Simulation summary

- WMoSn [I4/mmm], Nb_{Mo}, substitution level 1/10: WC mean density of states in a window of roughly ±0.4 eV centred on EF 0.434 states/eV per atom
- HfRu2FeC [P2/m]: MVS mean density of states in a window of roughly ±0.4 eV centred on EF 0.510 states/eV per atom
- Ta2Si [I4/mcm]: hybrid DFT (HSE06) mean density of states in a window of roughly ±0.4 eV centred on EF 0.426 states/eV per atom
- gamma-Ti3O5, F_{O} (site 1 of 3), substitution level 1/20: hybrid DFT (HSE06) (remark: doubtful: the average over energy may be far from the value at the Fermi level itself, and can even change the other way) mean density of states in a window of roughly ±0.4 eV centred on EF 0.285 states/eV per atom
- Fe3Co4NiB4 [Cmm2], neutral Fe_{Co} (next to 4 B, 3 Co, 5 Fe and 3 Ni), simulation box of 36 atoms: r2SCAN+rVV10 mean density of states in a window of roughly ±0.4 eV centred on EF 0.544 states/eV per atom, spin polarization around the Fermi energy -53.73 %, net μ_spin per cell 39.22 μB, largest local magnetic moment (spin contribution) 2.614 μB
- LaZnAl [P4/nmm], In_{Al}, substitution level 1/8: DFT (r2SCAN) mean density of states in a window of roughly ±0.4 eV centred on EF 0.721 states/eV per atom
- Y2Ni3Cu [P63/mmc]: vdW-DF2 mean density of states in a window of roughly ±0.4 eV centred on EF 0.594 states/eV per atom
- YRu4P2 [P4_2/mnm], Fe_{Ru}, substitution level 1/16: r2SCAN+rVV10 mean density of states in a window of roughly ±0.4 eV centred on EF 0.694 states/eV per atom, spin polarization around the Fermi energy 0.31 %, net μ_spin per cell 3.67 μB, largest local magnetic moment (spin contribution) 2.847 μB
- SrAg6Sn2 [P4/mmm], Pd_{Ag} (14-fold site), substitution level 1/24: GAM mean density of states in a window of roughly ±0.4 eV centred on EF 0.344 states/eV per atom
- CaRu2As2 [I4/mmm], Sb_{As}, substitution level 1/10: DFT (PBEsol) mean density of states in a window of roughly ±0.4 eV centred on EF 0.357 states/eV per atom
- BaNi3Ga2 [P-1], Sr substituting for Ba, 1 in 4: DFT (r2SCAN) mean density of states in a window of roughly ±0.4 eV centred on EF 0.642 states/eV per atom
- SrYZn2Ga2 [C2/m], La substituting for Sr, 1 in 4: HSE12s mean density of states in a window of roughly ±0.4 eV centred on EF 0.357 states/eV per atom
- MgPd14In [P4/mmm], neutral Pd vacancy (site 4 of 5), 32-atom cell: r2SCAN+SOC mean density of states in a window of roughly ±0.4 eV centred on EF 1.075 states/eV per atom
- YAu [P2_1/m]: DFT (r2SCAN) mean density of states in a window of roughly ±0.4 eV centred on EF 0.683 states/eV per atom
- SrAgIn2 [Cmcm], neutral Ag_{In}, simulation box of 32 atoms: optPBE-vdW mean density of states in a window of roughly ±0.4 eV centred on EF 0.429 states/eV per atom
- CaRuPb2O6 [P2_1/c], neutral V_{Pb}, simulation box of 40 atoms: N12 mean density of states in a window of roughly ±0.4 eV centred on EF 0.371 states/eV per atom, spin polarization around the Fermi energy 26.37 %, net μ_spin per cell 5.624 μB, largest local magnetic moment (spin contribution) 1.065 μB
- Ti5Pd [Cmmm]: SOGGA mean density of states in a window of roughly ±0.4 eV centred on EF 1.481 states/eV per atom
- HfZr2PtAu2Al3 [Amm2]: r2SCAN+SOC mean density of states in a window of roughly ±0.4 eV centred on EF 0.358 states/eV per atom
- NbFeNiGa [I-4m2], neutral Ni vacancy, 32-atom cell: DFT (r2SCAN) mean density of states in a window of roughly ±0.4 eV centred on EF 0.558 states/eV per atom
- Ta10Nb3 [P-1], neutral V_{Nb} (site 2 of 2), simulation box of 26 atoms: DFT (r2SCAN) mean density of states in a window of roughly ±0.4 eV centred on EF 1.231 states/eV per atom
- Sc2InN [R-3m]: DFT (r2SCAN) mean density of states in a window of roughly ±0.4 eV centred on EF 0.463 states/eV per atom
- TaW3S7Te [P3m1], neutral V_{S} (site 7 of 7), simulation box of 36 atoms: r2SCAN+D3(BJ) mean density of states in a window of roughly ±0.4 eV centred on EF 0.132 states/eV per atom
- YZrN2 [P4/mmm]: mBEEF mean density of states in a window of roughly ±0.4 eV centred on EF 0.232 states/eV per atom
- Sc3CoAl3Sn2 [P31m], In substituting for Al, 1 in 9: hybrid DFT (HSE06) mean density of states in a window of roughly ±0.4 eV centred on EF 0.299 states/eV per atom